DFT results

r2SCAN run on amorphous InZnO_x (In/Zn = 1/1), O atom (of a hydroxyl; neighbours Zn at 2.01 Å (which has 4 O), Zn at 2.07 Å (5 O), In at 2.48 Å (5 O); H at 0.978 Å; 0.98 Å from the defect) at interstitial H (charge -1; as a hydroxyl; nearest metals Zn at 2.4 Å, Zn at 2.5 Å, Zn at 2.8 Å, Zn at 2.8 Å and Zn at 2.8 Å) (remark: not checked against measurements; a learned potential made the glass; it may ionize in a larger cell; metals trap two of the electrons, and in HSE06 such forms are almost never as stable as charge +1; without the cell's charged background, about 0.2 eV higher per unit of positive charge; with the core hole its sign may differ) finished: O 1s binding energy shift in the initial-state approximation, relative to the O mean in the pristine film = 0.62 eV, O 1s binding energy shift without final-state effects, relative to the same atom in the absence of the defect = 0.76 eV
rev-vdW-DF2 run on scission of surface-bound SiHCH3 into surface-bound CH3 and SiH on the Co/Si termination of CoSi2(110) (remark: this method missed its lab check) finished: intrinsic activation energy of the surface step, from the adsorbed reactant = 0.91 eV
r²SCAN on r²SCAN+rVV10 geometries run on suspended 6-cation-layer-thick TiO2 membrane cut parallel to the (101) plane of anatase (I41/amd), 2 × 1 lateral supercell, no passivation, Al_Ti ×1 and F_O ×1 per 39 Å² cell, dopants in the mid-slab layers (remark: not checked against measurements) finished: solution energy (taking up corundum and HF and giving off rutile TiO2 and H2O) = -0.395 eV per Al, magnitude of the dopant-induced change in the vacuum potential step across the slab = 0.10 eV
BEEF-vdW on rev-vdW-DF2 geometries run on Al(111) (clean surface), ordered monolayer of the phosphonic acid C12H24F3O3P (R-PO(OH)2 → RPO3H* + ½ H2, R = 12,12,12-trifluorododecyl), molecular coverage 4.84 nm⁻², 1 per periodic cell (remark: this kind of calculation missed its lab check; such changes were mostly too negative; a thicker slab binds a little more weakly) finished: ΔWF upon coating = -0.37 eV
r²SCAN+rVV10 run on isolated Sn adatom at the A-type step (square microfacet) of Cu(111) finished: closest Cu contact distance at the base of the step = 2.61 Å, Bader charge at the step's foot = 0.28 e, absolute value of the Hirshfeld magnetic moment at the step's foot = 0.00 Bohr magnetons
PBEsol ΔSCF on r²SCAN+rVV10 geometries run on aminated m-HfO2(001) surface with bridging NH2 and bridging OH coverages of 3.8 and 3.8 nm⁻², respectively, O atom (bonded to C) of intact adsorbed CO, adsorbate coverage of 0.95 per nm² (remark: not checked against measurements; the surface is metastable, as it has a lower form; less sure, as electrons probably drifted into a level that the hole pulls down) finished: O 1s binding energy shift relative to O bonded to C in gas-phase CO = -3.19 eV
rev-vdW-DF2 run on Ru(0001), with a quarter layer of O in hcp hollows (2×2), band of the antisymmetric deformation of CH3 bonded to three Ru (the lower in wavenumber of 2 such; one mode per cell) at the reacting site after the step AlMe3 → AlMe2* + Me*, 1.0 nm² per periodic cell (remark: not checked against measurements; the product may have lower forms) finished: infrared band strength per cell for out-of-plane polarisation = 0.1 km/mol
PBEsol at r²SCAN's lattice run on wurtzite ZnO [P63mc], Li on Zn's site next to Si on Zn's site, charge +1, Cs symmetry, local vibrational mode: the 3rd highest of 8 found about its light atoms (remark: its lab check passed, but had no case like this; further local modes may be missing) finished: harmonic wavenumber = 790 cm-1
DD-r²SCAN run on c-silicon, selenium–nitrogen complex (Se_Si–N_Si), ground-state configuration in each charge state finished: relaxation volume in charge state +1 with the Fermi level at the valence band maximum = -16.4 Å³, relaxation volume in charge state +1 with the Fermi level at the conduction band minimum = -19.1 Å³, strain derivative of the defect formation energy, dE_f/dε, for biaxial tension in the (001) plane, q = +1, EF at the VBM = 128 meV/%, dE_f/dε for uniaxial stress ∥ [110] (ε > 0 in tension, q = +1, EF = E_VBM, min. over orientations) = -26 meV/%, strain coefficient of the formation energy (tension positive) for uniaxial loading along [110] with free lateral relaxation, most positive over orientations, charge +1, Fermi level at EV = 145 meV/%
rev-vdW-DF2//r²SCAN+rVV10 run on initially bare α-MoO3(010), after replacing 3.1 O per nm² by S, reaction O(surface) + 1/2 S2(g) → S(surface) + 1/2 O2(g), 1.29 nm² slab cell (remark: not checked against measurements; the slab may be too thin) finished: coverage-averaged reaction energy, 0 → this coverage = 1.51 eV
LAK with a full core hole on r²SCAN geometries run on a-In–Ga–Zn–O with cation ratio In:Ga:Zn = 3:2:1, O atom (neighbours Ga at 1.85 Å (which has 4 O), Ga at 1.88 Å (4 O), In at 2.20 Å (5 O)), defect-free, melt-quenched sample 6, broadened by 1 eV, energy scale aligned to the experimental peak of ZnO (remark: not checked against measurements; a learned potential made the glass) finished: σ_peak (O K-edge absorption, 1st of 2 peaks) = 1.11 Mb, O K-edge XAS peak cross-section (peak 2 of 2) = 0.41 Mb
LDA on r²SCAN+rVV10 geometries run on unsupported slab model of β-Ga2O3(100) built from 6 cation layers of the C2/m crystal, indexed on a 12.2 × 3.0 × 5.8 Å cell, 2×1 cell, bare, doped with 2 N for O and 1 O vacancy per 35 Å² cell, dopants in the outermost cation layer (remark: not checked against measurements) finished: solution energy with NH3 consumed and H2O released = 2.198 eV per N, doping-induced change in the vacuum level difference (dopant-side surface minus opposite surface) = 0.61 eV